{"compound": "amorphous InGaZnO4", "system": "O atom (neighbours Ga at 1.85 Å (which has 4 O), Ga at 1.89 Å (4 O), In at 2.15 Å (6 O); 2.51 Å from the defect) at an O vacancy (charge +2; the missing O was bonded to 2 Ga and 1 Zn; nearest metals Zn at 1.6 Å, Ga at 2.3 Å, Ga at 2.3 Å, Ga at 2.6 Å and Ga at 3.2 Å)", "method": "HSE06 ΔSCF on r²SCAN geometries", "remark": "not checked against measurements; a learned potential made the glass; without the cell's charged background, about 0.2 eV higher per unit of positive charge", "core-level O 1s binding-energy shift (relative to its element's mean in the defect-free film) [eV]": 0.79}
{"compound": "(101) surface of α-cristobalite SiO₂ bearing 2.4 trimethylsiloxy and 2.4 OH groups per square nanometer", "system": "O atom (in a molecule with no bond to the surface; bonded to C; accepting an H bond from O) of intact adsorbed acetic acid, 0.61 nm⁻² coverage", "method": "r²SCAN ΔSCF on r²SCAN+rVV10 geometries", "remark": "not checked against measurements; one of several forms of this termination; at best metastable, as a reacted form is lower", "core-level O 1s binding-energy shift (relative to O bonded to C in gaseous AcOH) [eV]": -1.05, "initial-state part of the O 1s shift (relative to O bonded to C in gaseous AcOH) [eV]": 0.13, "final-state (screening) part of the O 1s shift (relative to O bonded to C in gaseous AcOH) [eV]": -1.18}